Simulation summary

According to HSE, YCo2P2 (space group I4/mmm) (-0.8% biaxial strain in the (100) plane) has a DOS within ~0.2 eV of EF of 0.211 states/eV per atom, a spin polarization near the Fermi level of 10.66 %, a maximum atom-resolved spin moment of 1.035 μ_B, an E(ε) − E(0) of 2.075 meV per atom and a mean in-plane normal stress in the tension-positive convention of -3.074 GPa.
At the GGA-PBEsol level, Ge4SSe4Sn (space group R3m) (-3% uniaxial strain along [0001]) (remark: doubtful: it relaxed to a cell whose proportions differ from the given one's by over 8%) shows a volume per atom of 21.9 Å³ per atom.